Relaxed structures from a DFT study of Rh on Zr's site in HfZrO4 (P-1)

They can include metastable forms and reference structures, such as a clean host or a free molecule. Learned potentials proposed many of the starting structures, and made any amorphous part.

A periodic cell (Hf24O96RhZr23, charge -5), relaxed in r2SCAN:
144
Lattice="4.2063 -10.4216 -5.2528 -4.2767 -10.3946 5.2606 -6.9153 -0.0147 -10.4522" pbc="T T T"
Zr -3.507 -10.665 -14.18
O -2.734 -9 -13.171
O -4.331 -11.3 -12.26
O -4.306 -6.115 -12.26
Hf -3.101 -12.772 -11.558
Hf -3.028 -7.657 -11.583
O -4.885 -13.852 -11.273
O -4.835 -8.693 -11.27
O -6.736 -11.694 -10.572
O -6.69 -6.497 -10.562
O -6.703 -1.337 -10.595
O -6.766 -16.867 -10.548
O -1.657 -11.822 -10.446
O -2.129 -9.056 -10.214
O -3.983 -12.105 -9.663
O -3.891 -6.938 -9.67
Hf -5.676 -18.47 -9.373
Hf -5.621 -13.226 -9.368
Hf -5.566 -8.05 -9.377
Hf -0.457 -8.101 -9.397
Hf -5.561 -2.841 -9.352
Zr -2.734 -15.882 -8.954
Zr -2.678 -10.66 -8.962
Zr -7.857 -15.843 -8.906
Zr -7.842 -10.646 -8.928
Zr -2.675 -5.468 -8.946
Zr -7.794 -5.424 -8.906
O -4.449 -14.75 -8.673
O -4.443 -9.549 -8.638
O -4.419 -4.386 -8.648
O 0.743 -9.504 -8.532
O -6.26 -11.76 -7.973
O -6.236 -6.614 -7.953
O -6.351 -1.525 -8.012
O -6.287 -16.872 -7.946
O -1.087 -11.773 -7.912
O -1.1 -6.598 -7.949
O -1.634 -14.262 -7.732
O -6.75 -14.231 -7.7
O -6.757 -9.084 -7.716
O -1.597 -9.095 -7.677
O -6.7 -3.929 -7.686
Rh -5.119 -19.592 -6.991
O -3.433 -16.484 -7.017
O -8.518 -11.275 -6.981
O -3.421 -11.307 -7.027
O 1.705 -11.307 -7.024
O -3.417 -6.142 -7.025
O -8.459 -5.943 -6.954
Zr -5.178 -15.392 -6.729
Zr -5.188 -10.23 -6.714
Zr -0.018 -10.196 -6.708
Zr -5.138 -5.009 -6.715
O -9.266 -8.331 -6.353
Hf -2.295 -18.017 -6.287
Hf -7.366 -12.784 -6.252
Hf -2.266 -12.804 -6.304
Hf -7.403 -7.61 -6.338
Hf -2.248 -7.624 -6.3
O -9.104 -13.886 -6.017
O -3.954 -13.898 -6.019
O -3.97 -8.72 -6
O 1.147 -8.646 -6.026
O -3.932 -3.525 -5.999
O -3.65 -19.313 -5.704
O -5.731 -11.775 -5.418
O -5.805 -16.866 -5.302
O -0.699 -16.904 -5.34
O -0.691 -11.705 -5.312
O -5.798 -6.517 -5.334
O -0.695 -6.504 -5.342
O -6.3 -14.356 -5.086
O -1.169 -14.345 -5.11
O -6.358 -9.141 -5.099
O -1.157 -9.148 -5.078
O -6.276 -3.985 -5.093
O -1.115 -3.965 -5.093
O -9.218 -9.925 -4.553
O -3.058 -17.277 -4.41
O -8.09 -12.232 -4.36
O 2.098 -12.158 -4.446
O -3.004 -12.145 -4.405
O -8.108 -7.015 -4.398
O -3.017 -6.969 -4.407
O 2.115 -6.931 -4.436
O -2.97 -1.747 -4.395
Hf -4.782 -13.162 -4.102
Hf 0.413 -13.227 -4.146
Hf -4.773 -8.075 -4.132
Hf 0.435 -8.038 -4.129
Hf -4.718 -2.784 -4.145
Zr -1.848 -15.826 -3.696
Zr -1.818 -10.641 -3.676
Zr -1.818 -5.449 -3.702
O 1.566 -14.758 -3.452
Zr -7.556 -10.346 -3.469
O 1.547 -9.58 -3.464
O -3.565 -14.694 -3.393
O -3.54 -9.529 -3.401
O -3.528 -4.349 -3.41
O -0.246 -16.953 -2.728
O -0.24 -11.78 -2.722
O -5.336 -6.559 -2.74
O -0.223 -6.567 -2.726
O -5.223 -11.816 -2.628
O -0.755 -19.448 -2.515
O -5.9 -14.282 -2.466
O -0.73 -14.251 -2.481
O -5.88 -9.047 -2.479
O -0.722 -9.049 -2.475
O -0.707 -3.858 -2.485
O -2.571 -16.474 -1.783
O -7.66 -11.388 -1.801
O -2.52 -6.083 -1.764
O -2.519 -11.264 -1.75
Zr -4.302 -15.384 -1.501
Zr 0.869 -15.379 -1.506
Zr -4.312 -10.212 -1.516
Zr 0.899 -10.184 -1.532
Zr -4.263 -4.985 -1.509
Zr 0.906 -4.993 -1.513
Hf -1.377 -18.008 -1.087
Hf -6.514 -12.759 -1.081
Hf -1.373 -12.799 -1.068
Hf -1.351 -7.602 -1.06
Hf -1.329 -2.381 -1.081
O -3.094 -13.87 -0.777
O -3.049 -8.667 -0.787
O -3.063 -3.476 -0.794
O -4.931 -11.687 -0.054
O -0.425 -19.515 0.031
O -0.283 -14.317 0.127
O -0.245 -9.128 0.124
O -0.238 -3.938 0.13
O -5.312 -9.136 0.155
O -2.116 -12.174 0.843
O -2.072 -6.959 0.865
Hf -3.861 -13.215 1.131
Hf -3.797 -8.041 1.138
Zr -6.051 -10.607 1.565
O -2.681 -14.723 1.832
O -2.666 -9.595 1.79
O -4.479 -11.754 2.536
Zr -3.284 -10.123 3.85

A periodic cell (Hf12O48RhZr11, charge -5), relaxed in r2SCAN with forces of up to 0.15 eV/Å left:
72
Lattice="-6.0065 5.1987 -5.2178 -6.0416 -5.2094 -5.2139 -3.3502 0.0228 10.493" pbc="T T T"
Rh -10.331 -0.048 -8.067
O -8.383 -0.839 -6.952
Hf -7.372 -2.357 -6.292
Hf -7.458 2.766 -6.265
O -9.064 1.771 -5.882
O -6.348 -3.948 -5.208
O -11.028 -1.376 -5.152
O -6.216 1.253 -5.038
O -11.538 1.393 -4.911
O -8.111 -1.75 -4.352
O -8.097 3.498 -4.364
Hf -4.721 -2.911 -4.066
Hf -9.85 -2.774 -4.114
Hf -9.784 2.325 -4.149
Zr -12.024 -0.19 -3.684
Zr -6.877 -0.246 -3.637
O -8.611 0.868 -3.325
O -5.258 -1.331 -2.674
O -5.544 3.581 -2.701
O -6.247 -3.595 -2.623
O -10.429 -1.341 -2.64
O -5.875 1.239 -2.37
O -10.937 1.316 -2.387
O -2.513 -0.848 -1.791
O -12.763 -0.865 -1.71
O -7.623 -0.892 -1.723
O -7.638 4.361 -1.702
Zr -4.265 0.229 -1.474
Zr -14.531 0.22 -1.427
Zr -9.344 0.22 -1.427
Hf -6.432 -2.445 -1.027
Hf -6.454 2.834 -0.983
O -3.085 1.789 -0.799
O -8.225 -3.451 -0.735
O -8.162 1.736 -0.713
O -9.99 -1.269 -0.065
O -4.892 -1.258 -0.06
O -10.472 1.306 0.178
O -5.38 1.251 0.171
O -12.163 -1.916 0.846
O -7.267 -1.694 0.866
O -7.295 3.524 0.889
Hf -8.966 -2.798 1.146
Hf -8.942 2.392 1.174
Zr -6.023 -0.245 1.555
Zr -0.824 -0.167 1.553
Zr -11.259 -0.18 1.666
O -2.706 0.849 1.801
O -7.724 0.899 1.849
O -7.799 -4.31 1.879
O -12.451 1.495 2
O -9.599 3.892 2.507
O -4.465 -1.373 2.551
O -9.482 -1.34 2.563
O -10.115 -3.804 2.75
O -9.952 1.386 2.841
O -4.959 1.373 2.76
O -6.756 -0.883 3.448
Zr -3.332 0.229 3.718
Zr -8.482 0.221 3.792
Hf -5.578 -2.374 4.203
Hf -5.526 2.83 4.162
O -7.262 1.752 4.432
O -7.296 -3.466 4.496
O -4.009 -1.281 5.136
O -9.146 3.873 5.092
O -9.144 -1.275 5.202
O -4.466 1.255 5.35
O -6.4 -1.551 5.967
Hf -7.978 2.492 6.339
Zr -5.171 -0.194 6.774
O -6.891 0.939 7.104

A periodic cell (Hf12O48RhZr11, charge -5), relaxed in r2SCAN with forces of up to 0.17 eV/Å left:
72
Lattice="-6.0065 5.1987 -5.2178 -6.0416 -5.2094 -5.2139 -3.3502 0.0228 10.493" pbc="T T T"
O -8.46 -1.031 -7.137
Hf -7.348 -2.426 -6.318
Hf -7.332 2.865 -6.291
O -8.932 1.752 -5.997
Rh -9.525 -0.091 -5.432
O -6.217 -4.015 -5.205
O -10.981 -1.49 -5.213
O -6.245 1.288 -5.106
O -8.115 3.572 -4.497
O -7.859 -2.112 -4.25
Hf -9.832 2.271 -4.239
Hf -9.782 -2.812 -4.106
Hf -4.78 -2.832 -4.128
Zr -11.909 -0.159 -3.791
Zr -7.168 -0.199 -3.774
O -8.43 1.289 -3.09
O -5.476 3.704 -2.789
O -5.313 -1.336 -2.744
O -6.04 -3.763 -2.648
O -10.401 -1.381 -2.631
O -5.792 1.286 -2.464
O -10.951 1.313 -2.425
O -2.516 -0.887 -1.869
O -12.744 -0.856 -1.818
O -7.708 -0.864 -1.848
O -7.671 4.303 -1.768
Zr -14.457 0.244 -1.54
Zr -4.274 0.199 -1.525
Zr -9.378 0.278 -1.449
Hf -6.465 -2.417 -1.174
Hf -6.452 2.812 -1.095
O -8.275 -3.406 -0.855
O -3.039 1.714 -0.804
O -8.097 1.668 -0.632
O -4.901 -1.273 -0.147
O -10.098 -1.231 -0.056
O -5.359 1.219 0.127
O -5.707 -3.649 0.226
O -10.472 1.347 0.153
O -7.327 -1.58 0.736
O -12.409 -1.729 0.797
O -7.25 3.549 0.791
Hf -8.941 -2.765 1.086
Hf -8.887 2.406 1.134
Zr -6.02 -0.238 1.506
Zr -0.836 -0.218 1.54
Zr -11.305 -0.182 1.612
O -12.879 0.972 1.633
O -7.788 -4.275 1.779
O -2.712 0.75 1.785
O -7.708 0.947 1.88
O -4.505 -1.394 2.503
O -9.468 -1.34 2.51
O -9.553 3.9 2.5
O -10.099 -3.828 2.734
O -4.958 1.367 2.747
O -10.043 1.388 2.77
O -6.751 -0.851 3.442
Zr -8.5 0.229 3.737
Zr -3.359 0.228 3.69
Hf -5.568 2.853 4.149
Hf -5.589 -2.371 4.151
O -7.329 -3.384 4.353
O -7.278 1.738 4.437
O -9.161 -1.249 5.111
O -4.018 -1.249 5.115
O -9.06 3.93 5.105
O -4.496 1.309 5.352
O -6.368 -1.668 6.013
Hf -8.065 2.384 6.36
Zr -5.149 -0.204 6.739
O -6.836 0.924 7.055

A periodic cell (Hf12O48RhZr11, charge -4, atomic moments summing to 1 μB), relaxed in r2SCAN with forces of up to 0.21 eV/Å left:
72
Lattice="-6.0065 5.1987 -5.2178 -6.0416 -5.2094 -5.2139 -3.3502 0.0228 10.493" pbc="T T T"
O -8.412 -0.886 -6.973
Hf -7.333 -2.398 -6.32
Hf -7.345 2.847 -6.297
O -9.046 1.909 -6.106
Rh -9.985 0.119 -5.737
O -6.251 -3.976 -5.2
O -11.035 -1.55 -5.212
O -6.25 1.268 -5.103
O -8.075 3.493 -4.421
O -8.026 -1.852 -4.335
Hf -9.782 2.289 -4.23
Hf -9.82 -2.828 -4.111
Zr -11.958 -0.203 -3.767
Zr -6.931 -0.236 -3.676
O -8.489 1.006 -3.254
O -5.463 3.698 -2.787
O -6.07 -3.722 -2.674
O -10.389 -1.37 -2.657
O -5.272 -1.334 -2.725
O -5.797 1.278 -2.457
O -10.92 1.302 -2.432
O -12.736 -0.861 -1.782
O -7.629 -0.884 -1.774
O -2.458 -0.805 -1.808
O -7.657 4.324 -1.77
Zr -14.476 0.237 -1.526
Zr -9.362 0.216 -1.456
Zr -4.234 0.208 -1.488
Hf -6.442 -2.444 -1.133
Hf -6.468 2.815 -1.102
O -8.257 -3.431 -0.831
O -3.039 1.754 -0.813
O -8.149 1.704 -0.719
O -10.068 -1.267 -0.054
O -4.893 -1.279 -0.122
O -5.365 1.197 0.133
O -5.659 -3.716 0.236
O -10.488 1.301 0.161
O -7.291 -1.657 0.8
O -7.285 3.527 0.802
O -12.361 -1.778 0.863
Hf -8.946 -2.793 1.098
Hf -8.916 2.389 1.12
Zr -6.021 -0.26 1.517
Zr -0.821 -0.213 1.543
O -12.916 0.886 1.621
Zr -11.296 -0.191 1.656
O -7.788 -4.315 1.79
O -2.689 0.782 1.767
O -7.733 0.905 1.847
O -9.491 -1.359 2.544
O -4.479 -1.403 2.501
O -9.557 3.878 2.503
O -10.094 -3.825 2.723
O -4.949 1.372 2.745
O -10.044 1.386 2.781
O -6.728 -0.845 3.474
Zr -8.483 0.224 3.738
Zr -3.355 0.218 3.693
Hf -5.572 -2.4 4.153
Hf -5.559 2.84 4.165
O -7.331 -3.39 4.357
O -7.285 1.757 4.428
O -4.015 -1.267 5.112
O -9.063 3.946 5.118
O -9.128 -1.258 5.159
O -4.495 1.282 5.345
O -6.331 -1.725 6.057
Hf -8.089 -2.837 6.363
Hf -8.057 2.392 6.356
Zr -5.149 -0.21 6.748
O -6.866 0.886 7.045

A periodic cell (Hf12O48RhZr11, charge +5), relaxed in HSE06:
72
Lattice="-6.0065 5.1987 -5.2178 -6.0416 -5.2094 -5.2139 -3.3502 0.0228 10.493" pbc="T T T"
O -8.846 -0.849 -6.984
Rh -10.437 -0.123 -6.984
Hf -7.264 -2.495 -6.236
O -10.111 1.386 -5.819
O -11.002 -1.148 -5.504
O -6.254 1.282 -5.152
O -6.239 -3.883 -5.014
O -11.265 1.44 -4.989
O -8.204 -1.582 -4.581
O -8.115 3.44 -4.599
Hf -9.792 -2.831 -4.106
Hf -9.778 2.541 -3.901
Zr -6.928 -0.189 -3.704
Zr -12.083 -0.237 -3.608
O -8.58 0.99 -3.388
O -10.473 -1.335 -2.763
O -5.317 3.769 -2.77
O -5.39 -1.477 -2.68
O -5.768 1.273 -2.503
O -10.919 1.392 -2.436
O -5.857 -4.275 -2.201
O -2.521 -1.012 -1.863
O -7.722 -0.925 -1.888
O -7.673 4.194 -1.948
O -12.752 -0.899 -1.77
Zr -9.389 0.217 -1.519
Zr -4.175 0.184 -1.503
Zr -14.403 0.267 -1.435
Hf -6.51 2.703 -1.098
Hf -6.516 -2.262 -1.014
O -2.98 1.697 -0.789
O -8.077 -3.53 -0.697
O -8.176 1.671 -0.744
O -10.04 -1.245 -0.086
O -4.893 -1.209 -0.036
O -5.321 1.352 0.14
O -10.485 1.3 0.158
O -7.271 -1.594 0.775
O -7.151 3.505 0.766
O -12.358 -1.679 0.929
Hf -8.897 2.415 1.107
Hf -8.925 -2.777 1.157
Zr -0.976 -0.279 1.432
Zr -11.134 -0.132 1.485
Zr -6.034 -0.139 1.571
O -2.527 0.96 1.841
O -7.66 -4.222 1.901
O -7.737 0.949 1.894
O -12.94 0.92 1.982
O -9.47 3.886 2.546
O -9.756 -1.31 2.591
O -4.438 -1.253 2.59
O -9.989 -3.872 2.818
O -10.118 1.357 2.767
O -4.852 1.36 2.782
O -6.811 -0.909 3.395
Zr -8.476 0.221 3.733
Zr -3.285 0.256 3.771
Hf -10.489 2.911 4.107
Hf -5.552 -2.324 4.173
Hf -5.513 2.803 4.171
O -7.226 -3.475 4.526
O -7.223 1.701 4.49
O -9.086 3.983 5.142
O -9.113 -1.251 5.18
O -3.956 -1.231 5.154
O -4.406 1.324 5.398
O -6.279 -1.649 6.028
Hf -7.939 -2.691 6.329
Hf -7.949 2.298 6.315
Zr -5.06 -0.184 6.792
O -6.788 0.87 7.112

A periodic cell (Hf12O48RhZr11, charge +5, net moment 2 μB), relaxed in HSE06 with forces of up to 0.28 eV/Å left:
72
Lattice="-6.0065 5.1987 -5.2178 -6.0416 -5.2094 -5.2139 -3.3502 0.0228 10.493" pbc="T T T"
O -8.758 -0.899 -7.04
Rh -10.409 -0.119 -7.012
Hf -7.312 -2.48 -6.25
O -10.06 1.369 -5.785
O -10.985 -1.085 -5.523
O -6.254 1.28 -5.147
O -6.239 -3.88 -5.013
O -11.26 1.441 -5.006
O -8.11 3.431 -4.584
O -8.174 -1.624 -4.533
Hf -9.774 -2.841 -4.084
Hf -9.779 2.524 -3.912
Zr -6.951 -0.195 -3.693
Zr -12.078 -0.235 -3.617
O -8.576 0.985 -3.374
O -10.469 -1.329 -2.763
O -5.296 3.753 -2.804
O -5.396 -1.509 -2.681
O -5.768 1.255 -2.494
O -10.914 1.392 -2.437
O -6.005 -4.246 -2.166
O -2.527 -1.021 -1.865
O -7.715 -0.91 -1.861
O -7.633 4.245 -1.917
O -12.762 -0.905 -1.789
Zr -9.384 0.224 -1.512
Zr -4.177 0.184 -1.495
Zr -14.407 0.261 -1.44
Hf -6.486 2.712 -1.101
Hf -6.521 -2.27 -1.006
O -8.168 1.703 -0.76
O -2.987 1.679 -0.774
O -8.098 -3.523 -0.681
O -10.029 -1.247 -0.081
O -4.896 -1.2 -0.037
O -5.322 1.375 0.149
O -10.476 1.294 0.161
O -7.26 -1.605 0.796
O -7.149 3.513 0.758
O -12.368 -1.651 0.879
Hf -8.893 2.424 1.103
Hf -8.914 -2.783 1.162
Zr -0.97 -0.275 1.427
Zr -11.095 -0.182 1.477
Zr -6.027 -0.14 1.57
O -2.553 0.928 1.846
O -7.654 -4.219 1.911
O -7.741 0.949 1.883
O -13.056 0.892 2.019
O -9.473 3.884 2.546
O -9.721 -1.316 2.573
O -4.428 -1.256 2.587
O -9.998 -3.873 2.823
O -10.139 1.354 2.766
O -4.861 1.36 2.789
O -6.803 -0.911 3.406
Zr -8.466 0.24 3.721
Zr -3.302 0.265 3.777
Hf -10.497 2.91 4.113
Hf -5.534 -2.33 4.17
Hf -5.528 2.814 4.17
O -7.198 -3.507 4.546
O -7.232 1.705 4.477
O -9.091 3.986 5.133
O -9.117 -1.242 5.158
O -3.957 -1.229 5.155
O -4.416 1.325 5.405
O -6.272 -1.659 6.032
Hf -7.982 -2.611 6.248
Hf -7.954 2.295 6.321
Zr -5.056 -0.179 6.798
O -6.781 0.878 7.114

A periodic cell (Hf12O48RhZr11, charge +4, net moment 3 μB), relaxed in HSE06 with forces of up to 0.33 eV/Å left:
72
Lattice="-6.0065 5.1987 -5.2178 -6.0416 -5.2094 -5.2139 -3.3502 0.0228 10.493" pbc="T T T"
O -8.756 -0.907 -7.016
Rh -10.397 -0.053 -7.049
Hf -7.308 -2.481 -6.255
O -10.024 1.401 -5.786
O -11.013 -1.055 -5.532
O -6.27 -3.894 -5.059
O -6.256 1.278 -5.137
O -11.252 1.462 -5.004
O -8.099 3.431 -4.566
O -8.146 -1.649 -4.504
Hf -9.786 -2.828 -4.105
Hf -9.775 2.533 -3.902
Zr -6.94 -0.191 -3.689
Zr -12.061 -0.231 -3.636
O -8.587 0.975 -3.365
O -10.467 -1.328 -2.77
O -5.293 3.801 -2.813
O -5.376 -1.406 -2.687
O -5.774 1.317 -2.497
O -5.848 -4.083 -2.354
O -10.92 1.387 -2.419
O -7.694 4.207 -1.925
O -2.526 -0.999 -1.84
O -12.755 -0.903 -1.793
O -7.695 -0.908 -1.846
Zr -9.37 0.226 -1.502
Zr -4.202 0.201 -1.498
Zr -14.418 0.253 -1.453
Hf -6.495 2.766 -1.097
Hf -6.489 -2.307 -1.045
O -3.005 1.704 -0.792
O -8.103 -3.529 -0.708
O -8.165 1.697 -0.745
O -10.016 -1.266 -0.087
O -4.888 -1.2 -0.045
O -5.334 1.366 0.144
O -10.475 1.275 0.171
O -7.232 -1.649 0.791
O -7.163 3.506 0.785
O -12.348 -1.668 0.884
Hf -8.909 -2.805 1.137
Hf -8.895 2.41 1.11
Zr -11.073 -0.199 1.495
Zr -0.959 -0.243 1.475
Zr -6.037 -0.152 1.561
O -2.569 0.93 1.837
O -7.652 -4.231 1.902
O -7.76 0.915 1.881
O -12.93 0.872 1.998
O -9.485 3.877 2.547
O -9.694 -1.329 2.577
O -4.461 -1.262 2.589
O -10.001 -3.877 2.8
O -10.129 1.35 2.788
O -4.873 1.364 2.778
O -6.806 -0.913 3.424
Zr -8.468 0.222 3.745
Zr -3.31 0.244 3.764
Hf -10.499 2.919 4.131
Hf -5.578 -2.352 4.202
Hf -5.527 2.81 4.164
O -7.242 1.714 4.475
O -7.239 -3.517 4.577
O -9.085 3.984 5.139
O -9.113 -1.264 5.177
O -3.995 -1.251 5.164
O -4.425 1.302 5.394
O -6.316 -1.711 6.081
Hf -8.046 -2.702 6.348
Hf -7.959 2.317 6.324
Zr -5.09 -0.205 6.796
O -6.797 0.874 7.1

A periodic cell (Hf12O48RhZr11, charge +3, net moment 2 μB), relaxed in HSE06 with forces of up to 0.18 eV/Å left:
72
Lattice="-6.0065 5.1987 -5.2178 -6.0416 -5.2094 -5.2139 -3.3502 0.0228 10.493" pbc="T T T"
O -8.752 -0.867 -6.97
Rh -10.378 -0.063 -7.008
Hf -7.305 -2.462 -6.247
O -10.041 1.468 -5.821
O -11.021 -1.118 -5.474
O -6.262 -3.896 -5.057
O -6.26 1.285 -5.129
O -11.249 1.463 -4.997
O -8.089 3.432 -4.559
O -8.132 -1.676 -4.472
Hf -9.794 -2.825 -4.11
Hf -9.763 2.521 -3.905
Zr -12.053 -0.245 -3.651
Zr -6.925 -0.208 -3.69
O -8.588 0.957 -3.377
O -10.466 -1.334 -2.757
O -5.306 3.782 -2.797
O -5.368 -1.422 -2.692
O -5.774 1.301 -2.49
O -5.845 -4.096 -2.352
O -10.914 1.383 -2.418
O -7.7 4.204 -1.915
O -2.525 -0.998 -1.841
O -12.756 -0.896 -1.797
O -7.68 -0.906 -1.834
Zr -9.366 0.221 -1.494
Zr -4.201 0.202 -1.495
Zr -14.418 0.266 -1.466
Hf -6.474 -2.323 -1.053
Hf -6.481 2.775 -1.092
O -3.004 1.705 -0.792
O -8.114 -3.516 -0.721
O -8.171 1.693 -0.745
O -10.022 -1.261 -0.087
O -4.887 -1.201 -0.048
O -5.338 1.347 0.143
O -10.492 1.279 0.174
O -7.231 -1.659 0.791
O -7.181 3.499 0.795
O -12.339 -1.698 0.871
Hf -8.921 -2.791 1.134
Hf -8.904 2.4 1.11
Zr -11.141 -0.172 1.514
Zr -0.934 -0.238 1.489
Zr -6.039 -0.159 1.554
O -2.572 0.918 1.83
O -7.661 -4.241 1.874
O -12.892 0.911 1.947
O -7.757 0.908 1.87
O -9.492 3.886 2.54
O -9.714 -1.319 2.579
O -4.46 -1.268 2.581
O -10.003 -3.863 2.8
O -10.102 1.366 2.791
O -4.877 1.362 2.775
O -6.804 -0.904 3.415
Zr -8.477 0.219 3.746
Zr -3.307 0.246 3.756
Hf -10.495 2.924 4.132
Hf -5.579 -2.344 4.193
Hf -5.534 2.815 4.169
O -7.257 -3.482 4.53
O -7.253 1.714 4.47
O -9.079 3.989 5.132
O -9.122 -1.251 5.174
O -3.991 -1.248 5.158
O -4.428 1.301 5.392
O -6.318 -1.688 6.06
Hf -7.961 2.326 6.331
Hf -8.007 -2.76 6.376
Zr -5.094 -0.205 6.789
O -6.799 0.877 7.103

A periodic cell (Hf12O48RhZr11, charge +2, net moment 3 μB), relaxed in HSE06 with forces of up to 0.27 eV/Å left:
72
Lattice="-6.0065 5.1987 -5.2178 -6.0416 -5.2094 -5.2139 -3.3502 0.0228 10.493" pbc="T T T"
O -8.705 -0.906 -7.023
Rh -10.253 0.04 -6.974
Hf -7.292 -2.495 -6.242
O -9.207 1.474 -6.048
O -10.93 -1.093 -5.437
O -6.259 1.259 -5.117
O -6.276 -3.924 -5.045
O -11.519 1.471 -4.87
O -8.121 -1.694 -4.47
O -8.14 3.44 -4.5
Hf -9.821 -2.791 -4.112
Hf -9.903 2.411 -4.029
Zr -6.93 -0.22 -3.684
Zr -12.041 -0.142 -3.685
O -8.644 0.9 -3.443
O -5.366 -1.386 -2.691
O -10.482 -1.327 -2.745
O -5.278 3.874 -2.737
O -5.791 1.365 -2.497
O -5.724 -3.977 -2.354
O -10.915 1.36 -2.391
O -7.671 4.28 -1.869
O -2.566 -0.988 -1.825
O -12.772 -0.874 -1.766
O -7.663 -0.888 -1.821
Zr -9.335 0.223 -1.498
Zr -4.235 0.22 -1.511
Zr -14.446 0.221 -1.45
Hf -6.451 2.84 -1.073
Hf -6.463 -2.391 -1
O -8.15 1.73 -0.767
O -3.028 1.735 -0.81
O -8.182 -3.49 -0.743
O -10.033 -1.252 -0.098
O -4.9 -1.221 -0.077
O -5.344 1.342 0.137
O -10.46 1.291 0.176
O -7.289 -1.628 0.809
O -7.163 3.526 0.795
O -12.335 -1.702 0.883
Hf -8.941 -2.812 1.135
Hf -8.881 2.422 1.111
Zr -0.968 -0.266 1.503
Zr -11.09 -0.182 1.492
Zr -6.045 -0.178 1.552
O -2.588 0.93 1.822
O -7.762 -4.284 1.894
O -12.849 0.891 1.882
O -7.741 0.929 1.88
O -4.475 -1.313 2.543
O -9.692 -1.35 2.579
O -9.548 3.85 2.56
O -10.059 -3.893 2.819
O -10.082 1.325 2.785
O -4.901 1.362 2.767
O -6.79 -0.886 3.436
Zr -3.345 0.247 3.744
Zr -8.473 0.229 3.759
Hf -5.586 -2.357 4.192
Hf -10.619 2.842 4.161
Hf -5.553 2.835 4.155
O -7.288 -3.479 4.525
O -7.274 1.735 4.48
O -9.119 -1.265 5.177
O -4.001 -1.244 5.151
O -9.141 3.939 5.158
O -4.465 1.296 5.395
O -6.32 -1.712 6.075
Hf -7.987 2.368 6.342
Hf -8.031 -2.767 6.39
Zr -5.117 -0.212 6.794
O -6.833 0.874 7.091

A periodic cell (Hf12O48RhZr11, charge +1, net moment 2 μB), relaxed in HSE06 with forces of up to 0.19 eV/Å left:
72
Lattice="-6.0065 5.1987 -5.2178 -6.0416 -5.2094 -5.2139 -3.3502 0.0228 10.493" pbc="T T T"
O -8.626 -0.896 -7.031
Rh -10.189 0.166 -6.905
Hf -7.366 -2.433 -6.276
Hf -7.335 2.797 -6.327
O -9.197 1.557 -6.068
O -10.883 -1.158 -5.374
O -6.287 -3.928 -5.071
O -6.26 1.262 -5.108
O -11.477 1.375 -4.972
O -8.132 3.435 -4.474
O -8.102 -1.721 -4.422
Hf -9.826 -2.792 -4.114
Hf -9.875 2.38 -4.078
Zr -12.035 -0.18 -3.68
Zr -6.936 -0.211 -3.685
O -8.641 0.894 -3.404
O -5.366 -1.354 -2.711
O -10.478 -1.336 -2.712
O -5.232 3.933 -2.706
O -5.795 1.396 -2.493
O -5.763 -3.921 -2.423
O -10.931 1.351 -2.418
O -12.791 -0.884 -1.774
O -7.652 -0.876 -1.794
O -2.557 -0.943 -1.819
O -7.652 4.293 -1.847
Zr -14.481 0.221 -1.456
Zr -9.335 0.236 -1.484
Zr -4.241 0.227 -1.509
Hf -6.42 2.868 -1.064
Hf -6.462 -2.4 -1.035
O -8.193 -3.488 -0.757
O -8.15 1.743 -0.762
O -3.037 1.709 -0.785
O -10.027 -1.258 -0.082
O -4.907 -1.242 -0.094
O -5.355 1.316 0.139
O -10.476 1.278 0.179
O -12.342 -1.69 0.845
O -7.253 -1.678 0.822
O -7.173 3.514 0.808
Hf -8.938 -2.822 1.13
Hf -8.894 2.409 1.117
Zr -11.104 -0.216 1.541
Zr -6.036 -0.198 1.548
Zr -0.929 -0.24 1.518
O -2.595 0.905 1.825
O -7.761 -4.3 1.881
O -12.876 0.884 1.926
O -7.741 0.908 1.871
O -4.471 -1.336 2.522
O -9.646 -1.346 2.558
O -9.57 3.853 2.554
O -10.071 -3.87 2.803
O -10.068 1.336 2.783
O -4.907 1.354 2.76
O -6.782 -0.887 3.448
Zr -3.346 0.233 3.727
Zr -8.472 0.237 3.761
Hf -5.587 -2.373 4.189
Hf -5.555 2.837 4.157
O -7.286 -3.5 4.531
O -7.278 1.736 4.483
O -4.012 -1.254 5.144
O -9.133 -1.267 5.165
O -9.152 3.937 5.162
O -4.47 1.285 5.383
O -6.33 -1.724 6.081
Hf -8.072 -2.766 6.375
Hf -8.002 2.406 6.355
Zr -5.134 -0.209 6.792
O -6.843 0.893 7.087
